Simulation summary

## Nb2W2Se7Te (Cm), biaxial ε_∥ = -3%, (100) plane
DFT (LDA) results
remark: doubtful
density of states within about 0.4 eV of the Fermi level: 0.511 states/eV per atom

## HfTi2Nb3N6 (C2/m), -2% uniaxial strain along [001]
DFT-PBE results
density of states within about 0.4 eV of the Fermi level: 0.414 states/eV per atom

## Ti3C2Si (P63/mmc), +2.4% (0001) biaxial strain, out-of-plane dimension fixed
DFT-PBE results
density of states within about 0.4 eV of the Fermi level: 0.315 states/eV per atom

## HgS (Cmcm)
DFT (LDA) results
density of states within about 0.4 eV of the Fermi level: 0.393 states/eV per atom

## Fe2PtNi9 (P4/mmm), biaxial ε_∥ = +1.5%, (100) plane
DFT-PBEsol results
density of states within about 0.4 eV of the Fermi level: 1.088 states/eV per atom
spin polarisation near the Fermi level: -51.35 %
largest spin moment on one atom: 2.819 μB
energy relative to the unstrained cell: 3.850 meV/atom
mean in-plane stress, positive in tension: 3.779 GPa

## Ba4HfSnNb2O12 (P4/mmm)
DFT-PBEsol results
remark: doubtful
density of states within about 0.4 eV of the Fermi level: 0.234 states/eV per atom

## Ba3Mo2O7 (I4/mmm), -3% biaxial strain in the (110) plane
vdW-DF-cx results
density of states within about 0.4 eV of the Fermi level: 0.349 states/eV per atom
energy relative to the unstrained cell: 24.69 meV/atom
mean in-plane stress, positive in tension: -9.712 GPa

## Mo3ReS8 (Pmm2), under uniaxial strain of -1.5% in the [100] direction
optB88-vdW results
density of states within about 0.4 eV of the Fermi level: 0.228 states/eV per atom